Computed values

Sr3FeN3 in P63/m, neutral Li interstitial, 28-atom cell, from the pure elements by WC (remark: doubtful: it includes the strain energy of another functional's geometry) -> defect formation energy 1.32 eV
Ge2BiSb3Te8 in #8, neutral tellurium vacancy (VTe) (site 4 of 8), 42-atom cell, from the pure elements by HSE06 (remark: doubtful: it includes the strain energy of another functional's geometry) -> defect formation energy 1.68 eV
TaNb2ReS8 in #44, neutral sulfur vacancy (VS) (site 2 of 4), 24-atom cell, from the pure elements by HSE06 (remark: doubtful: it includes the strain energy of another functional's geometry) -> defect formation energy 2.13 eV
Rb5NaO2Te in #123, neutral rubidium vacancy (VRb) (12-fold site), 36-atom cell, from the pure elements by MACE-MPA-0 (machine-learned potential) -> defect formation energy 1.45 eV
TaNbCN in #186, neutral carbon vacancy (VC), 32-atom cell, from the pure elements by PBEsol -> defect formation energy 1.43 eV
Sr2NiGe2 in #12, neutral strontium vacancy (VSr) (8-fold site), 30-atom cell, from the pure elements by LDA (remark: doubtful: it includes the strain energy of another functional's geometry) -> defect formation energy 2.71 eV
Au12AgIn3 in #38, neutral indium-on-gold antisite defect (InAu) (site 2 of 6), 32-atom cell, from the pure elements by PET-OMat-S (machine-learned potential) -> defect formation energy -0.09 eV
MgZn5O6 in P2, neutral Zn vacancy (site 2 of 3), 24-atom cell, from the pure elements by r2SCAN -> defect formation energy 6.03 eV
Zn3Se2Te in #21, neutral zinc vacancy (VZn) (next to 3 Se and 1 Te), 24-atom cell, from the pure elements by PET-OMat-S (machine-learned potential) -> defect formation energy 2.69 eV
GaAl7Sb8 in #1, neutral aluminum vacancy (VAl) (site 2 of 7), 48-atom cell, from the pure elements by r2SCAN (remark: doubtful) -> defect formation energy 3.13 eV
InGa6P7 in #44, neutral phosphorus vacancy (VP) (site 1 of 4), 28-atom cell, from the pure elements by PBEsol -> defect formation energy 3.33 eV
WMoSe2Te2 in #25, neutral tellurium vacancy (VTe) (next to 3 Mo), 24-atom cell, from the pure elements by r2SCAN+rVV10+SOC -> defect formation energy 2.92 eV
RuAg2Zn5 in Fmmm, neutral Ru vacancy, 32-atom cell, from the pure elements by r2SCAN+SOC (remark: doubtful: it includes the strain energy of another functional's geometry) -> defect formation energy 0.83 eV
TaW4Mo in #164, neutral tungsten vacancy (VW) (next to 3 Ta and 5 W), 36-atom cell, from the pure elements by r2SCAN (remark: doubtful) -> defect formation energy 3.71 eV
MgCd3SeTe3 in #160, neutral selenium-on-tellurium antisite defect (SeTe) (site 1 of 3), 32-atom cell, from the pure elements by MACE-MPA-0+D3(BJ) (machine-learned potential) -> defect formation energy -0.54 eV
Sn5Ge7 in #3, neutral germanium vacancy (VGe) (site 2 of 4), 24-atom cell, Sn-rich by r2SCAN -> defect formation energy 1.70 eV
W4MoGe5Si5 in #8, neutral tungsten-on-silicon antisite defect (WSi) (site 4 of 5), 30-atom cell, from the pure elements by r2SCAN -> defect formation energy 3.36 eV
V3Pd4 in P6/mmm, neutral Pd-on-V antisite, 28-atom cell, Pd-rich by r2SCAN+SOC (remark: doubtful: it includes the strain energy of another functional's geometry) -> defect formation energy -0.11 eV
Mo2S3Te in P-3m1, neutral Mo vacancy (next to 6 S), 36-atom cell, from the pure elements by MACE-MPA-0+D3(BJ) (machine-learned potential) (remark: doubtful) -> defect formation energy 5.48 eV
CrMo3C2N2 in #156, neutral molybdenum vacancy (VMo) (next to 6 C), 32-atom cell, from the pure elements by PBEsol -> defect formation energy 4.66 eV
CuIn5S4Se4 in #111, neutral selenium vacancy (VSe), 28-atom cell, from the pure elements by r2SCAN+D3(BJ)-ATM (remark: doubtful: it includes the strain energy of another functional's geometry) -> defect formation energy 2.10 eV
In4Ga3As2Sb5 in #1, neutral indium-on-arsenic antisite defect (InAs) (next to 4 Ga and 2 In), 28-atom cell, from the pure elements by HSE06 (remark: doubtful: it includes the strain energy of another functional's geometry) -> defect formation energy 0.17 eV
FePd6Al in #123, neutral aluminum-on-iron antisite defect (AlFe), 32-atom cell, from the pure elements by PBEsol -> defect formation energy -2.19 eV
Mg3ZnSn2O8 in Imm2, neutral Zn-on-Sn antisite, 28-atom cell, from the pure elements by PBEsol -> defect formation energy 4.44 eV